{"compound": "In4Al2P3Sb2As", "space_group": "R3", "system": "-2.25% biaxial strain in the (10-10) plane, other dimensions held", "method": "r²SCAN", "strain-induced change in total energy [meV/atom]": 13.18, "average in-plane stress (tensile positive) [GPa]": -3.598}
{"compound": "TaCo2", "space_group": "Fd-3m", "system": "-4.5% uniaxial strain along [111]", "method": "SevenNet-l3i5 (machine-learned potential)", "strain-induced change in total energy [meV/atom]": 23.05, "uniaxial stress (+ tensile, − compressive) [GPa]": -12.95}
{"compound": "Ca2MgNi4Al3", "space_group": "P-4m2", "system": "+1.6% uniaxial strain along [001], other dimensions held", "method": "PET-OMAD-S (machine-learned potential)", "strain-induced change in total energy [meV/atom]": 1.400, "uniaxial stress (+ tensile, − compressive) [GPa]": 1.649}
{"compound": "FeRuPt4Ni4", "space_group": "P4mm", "system": "+1.5% biaxial strain in the (110) plane, other dimensions held", "method": "MACE-MPA-0 (machine-learned potential)", "strain-induced change in total energy [meV/atom]": 8.716, "average in-plane stress (tensile positive) [GPa]": 6.701}
{"compound": "chi-WCo3", "system": "+0.8% biaxial strain in the (10-10) plane", "method": "HSE", "remark": "doubtful", "strain-induced change in total energy [meV/atom]": 2.102, "average in-plane stress (tensile positive) [GPa]": 3.223}
{"compound": "Mg4Zn4S7Se", "space_group": "P3m1", "system": "+1.5% biaxial strain in the (10-10) plane", "method": "MACE-MPA-0 (machine-learned potential)", "strain-induced change in total energy [meV/atom]": 3.108, "average in-plane stress (tensile positive) [GPa]": 1.486}
{"compound": "Sc4CoAg3", "space_group": "P4/mmm", "system": "+3.6% uniaxial strain along [001]", "method": "GGA-PBEsol", "strain-induced change in total energy [meV/atom]": 3.480, "uniaxial stress (+ tensile, − compressive) [GPa]": 1.855}
{"compound": "Mg4Sn3GeAs8", "space_group": "P1", "system": "+1% uniaxial strain along [001]", "method": "PET-OMat-S (machine-learned potential)", "strain-induced change in total energy [meV/atom]": 0.444, "uniaxial stress (+ tensile, − compressive) [GPa]": 0.533}
{"compound": "InAl3Sb2As2", "space_group": "R3m", "system": "-1.5% biaxial strain in the (0001) plane", "method": "MACE-MPA-0 (machine-learned potential)", "strain-induced change in total energy [meV/atom]": 3.948, "average in-plane stress (tensile positive) [GPa]": -1.542}
{"compound": "Ba2Si3O8", "space_group": "P21", "system": "+1.5% biaxial strain in the (001) plane", "method": "PET-OMAD-S (machine-learned potential)", "strain-induced change in total energy [meV/atom]": 2.059, "average in-plane stress (tensile positive) [GPa]": 1.361}
{"compound": "CsIn3", "space_group": "I-4m2", "system": "-1.5% uniaxial strain along [001], other dimensions held", "method": "r²SCAN", "strain-induced change in total energy [meV/atom]": 1.589, "uniaxial stress (+ tensile, − compressive) [GPa]": -0.915}
{"compound": "V3Ru2", "space_group": "P4/mmm", "system": "+2% biaxial strain in the (110) plane, other dimensions held", "method": "GGA-PBEsol", "remark": "doubtful", "strain-induced change in total energy [meV/atom]": 18.06}
{"compound": "NiPd2Sn4", "space_group": "Cm", "system": "-1.5% biaxial strain in the (010) plane", "method": "MACE-MPA-0 (machine-learned potential)", "strain-induced change in total energy [meV/atom]": 3.211, "average in-plane stress (tensile positive) [GPa]": -1.754}
{"compound": "C2Cl4N3P", "space_group": "Cmcm", "system": "-0.75% biaxial strain in the (010) plane", "method": "r2SCAN+D3(BJ)", "strain-induced change in total energy [meV/atom]": 0.130, "average in-plane stress (tensile positive) [GPa]": -0.162}
{"compound": "NiFe3O6", "space_group": "Cmmm", "system": "-1.5% uniaxial strain along [001]", "method": "PET-OMat-S (machine-learned potential)", "strain-induced change in total energy [meV/atom]": 1.657, "uniaxial stress (+ tensile, − compressive) [GPa]": -3.200}
{"compound": "LaY2Co2B2O3", "space_group": "I4/mmm", "system": "-0.5% biaxial strain in the (001) plane", "method": "PET-OMat-S (machine-learned potential)", "strain-induced change in total energy [meV/atom]": 0.536, "average in-plane stress (tensile positive) [GPa]": -1.364}
{"compound": "Mn3FeCo2Ni6", "space_group": "Pmm2", "system": "-2% biaxial strain in the (001) plane", "method": "PET-OMat-S (machine-learned potential)", "strain-induced change in total energy [meV/atom]": 9.677, "average in-plane stress (tensile positive) [GPa]": -6.956}
{"compound": "alpha-WO3", "space_group": "P4/nmm", "system": "+6.75% shear strain between [100] and [001]", "method": "GGA-PBEsol", "strain-induced change in total energy [meV/atom]": 12.04, "shear stress τ [GPa]": 4.083}
{"compound": "zinc blende AlN", "system": "+4.5% shear strain between [110] and [001]", "method": "PET-MAD-S 1.6 (machine-learned potential)", "strain-induced change in total energy [meV/atom]": 12.87, "shear stress τ [GPa]": 8.720}
{"compound": "B11 TiAu", "system": "+1.5% biaxial strain in the (110) plane", "method": "PET-OMAD-S (machine-learned potential)", "strain-induced change in total energy [meV/atom]": 6.599, "average in-plane stress (tensile positive) [GPa]": 4.128}
{"compound": "Sc2OS2", "space_group": "P4/nmm", "system": "+3.6% biaxial strain in the (001) plane", "method": "r²SCAN", "strain-induced change in total energy [meV/atom]": 28.05, "average in-plane stress (tensile positive) [GPa]": 6.864}
{"compound": "Cu2ZnGeS2Te2", "space_group": "C2", "system": "+1.2% biaxial strain in the (001) plane", "method": "SevenNet-l3i5+D3(BJ) (machine-learned potential)", "strain-induced change in total energy [meV/atom]": 1.563, "average in-plane stress (tensile positive) [GPa]": 0.928}
{"compound": "K4HgP2", "space_group": "R-3m", "system": "+1% biaxial strain in the (11-20) plane", "method": "CHGNet 0.3.0 (machine-learned potential)", "strain-induced change in total energy [meV/atom]": 0.500, "average in-plane stress (tensile positive) [GPa]": 0.217}
{"compound": "ordered Ta0.5Nb0.5As", "space_group": "Imm2", "system": "+2.4% biaxial strain in the (001) plane", "method": "r²SCAN", "strain-induced change in total energy [meV/atom]": 19.91, "average in-plane stress (tensile positive) [GPa]": 7.631}